{"formula": "IrNi₆Cu₅", "sg": "Immm", "xc": "SevenNet-l3i5 (machine-learned potential)", "min. optical phonon freq. at Γ (imag. as negative) [cm-1]": 85.46}
{"formula": "In2O3", "sg": "Pbca", "xc": "r2SCAN meta-GGA", "min. optical phonon freq. at Γ (imag. as negative) [cm-1]": 61.55, "mean clamped-ion dielectric constant": 4.584, "direction-averaged n(0)": 2.141, "lab value": "In2O3 (Ia-3): electronic permittivity = 4.5, refractive index = 2.05 (298 K, at photon energy near the band gap)"}
{"formula": "Ni₅Sn", "sg": "Cmmm", "xc": "PET-OMat-S (machine-learned potential)", "min. optical phonon freq. at Γ (imag. as negative) [cm-1]": 132.3}
{"formula": "Ti₆ZnGa", "sg": "Pm-3", "xc": "SOGGA", "min. optical phonon freq. at Γ (imag. as negative) [cm-1]": 149.8}
{"formula": "LiMgSc₈Cu₂Zn₄", "sg": "P2/m", "xc": "PET-OMat-S (machine-learned potential)", "min. optical phonon freq. at Γ (imag. as negative) [cm-1]": 54.16}
{"formula": "Co₂Cu", "sg": "P-3m1", "xc": "EAM (force field)", "min. optical phonon freq. at Γ (imag. as negative) [cm-1]": 102.8}
{"formula": "Mg2AlVO6", "sg": "R3", "xc": "SevenNet-l3i5 (machine-learned potential)", "min. optical phonon freq. at Γ (imag. as negative) [cm-1]": 190.8}
{"formula": "CoNi₂Sb₈", "sg": "P-1", "xc": "MACE-MPA-0 (machine-learned potential)", "min. optical phonon freq. at Γ (imag. as negative) [cm-1]": 48.79}
{"formula": "Ba₂C₂Br", "sg": "C2/c", "xc": "SevenNet-0 (machine-learned potential)", "remark": "doubtful: it relaxed to a cell whose proportions differ from the given one's by over 8%", "min. optical phonon freq. at Γ (imag. as negative) [cm-1]": 55.69}
{"formula": "TiCoIrCu", "sg": "P4₂22", "xc": "PET-OMat-S (machine-learned potential)", "min. optical phonon freq. at Γ (imag. as negative) [cm-1]": -33.83}
{"formula": "Ti₃Co₈Al", "sg": "P3m1", "xc": "MACE-MPA-0 (machine-learned potential)", "min. optical phonon freq. at Γ (imag. as negative) [cm-1]": 53.75}
{"formula": "CO2", "sg": "P42/mnm", "case": "at 1 GPa", "xc": "r2SCAN+rVV10", "min. optical phonon freq. at Γ (imag. as negative) [cm-1]": 123.0}
{"formula": "Ca₃Ag₃AsP₂", "sg": "P-6", "xc": "PET-MAD-S 1.6 (machine-learned potential)", "min. optical phonon freq. at Γ (imag. as negative) [cm-1]": 71.33}
{"formula": "CdHg₂ZnTe₄", "sg": "R3m", "xc": "MACE-MPA-0 (machine-learned potential)", "min. optical phonon freq. at Γ (imag. as negative) [cm-1]": 20.25}
{"formula": "Co3Pd2", "sg": "P4/mmm", "xc": "DFT (PBEsol)", "min. optical phonon freq. at Γ (imag. as negative) [cm-1]": 62.76}
{"formula": "YTiNbIr2", "sg": "I-4m2", "xc": "PET-OMAD-S (machine-learned potential)", "min. optical phonon freq. at Γ (imag. as negative) [cm-1]": 102.5}